* Ba1 Be2 Ge2 [I4/mmm, No. 139]: PBE D_calc 5.32 g cm⁻³, energy above the convex hull of competing phases 148 meV per atom, cohesive energy E_c 3.54 eV atom⁻¹, density of states at the Fermi level 0.19 per eV per atom
* H6 Li1 Mg2 Tc1 [R-3, No. 148], no spin: r²SCAN volume 8.1 Å^3/atom
* Cu2Ta3PS4 [P-6m2]: LDA formation energy -0.92 eV atom⁻¹
* Cl4 K2 Mg1 [I4/mmm, No. 139]: r²SCAN D_calc 2.13 g cm⁻³, energy above the convex hull of competing phases 10 meV per atom, cohesive energy E_c 3.45 eV atom⁻¹
* lithium metaplumbate [C2/c, No. 15]: r2SCAN+rVV10 volume 10.5 Å^3/atom
* Ag2 Pt1(01-11) slab [P-3m1, No. 164]: r²SCAN WF 4.74 eV
* 19 nm of Si with 4×10²⁰ cm⁻³ P on 1×10¹⁸ cm⁻³ B, after 0.02 s at 1250 °C with 0.4 times the interstitials: PBEsol sheet resistance R_s 228 Ω/sq, active dopant concentration at the surface 34.5 10¹⁹ cm⁻³
* NV⁻ center with Sn at a back site in 3C-SiC with 1.9% ¹³C and 2.7% ²⁹Si: r2SCAN hyperfine tensors nuclear spin memories per defect 0.574